* PdSi (#62), rearranged defect that replaces one Pd with C: DFT-r2SCAN distance of the C defect from the nearest ideal Pd lattice position 1.16 Å